Crystal & Case & Theory & Remark & W 4f7/2 binding energy shift vs. gaseous WOCl$_4$ (reference W bonded to O and 4 Cl) after adding the work function of the surface without the adsorbate [eV] & Initial-state part of the W 4f7/2 shift (relative to W bonded to O and 4 Cl in gaseous WOCl4, after adding the adsorbate-free surface's work function) [eV] & Final-state (screening) part of the W 4f7/2 shift (relative to W bonded to O and 4 Cl in gaseous WOCl4, after adding the adsorbate-free surface's work function) [eV] \\
\hline
Ru(0001), with a quarter layer of O in hcp hollows (2×2) & W atom (in Cl3OW; bonded to O and 3 Cl, and to O and Ru of the surface) of reacted WOCl4 (split into Cl3OW (on O and Ru) and Cl (on Ru)), coverage 0.99 per nm² & r2SCAN ΔSCF on r2SCAN+rVV10 geometries & not checked against measurements; other products may be lower; less sure for a transition metal in a compound & -4.91 & -1.57 & -3.34 \\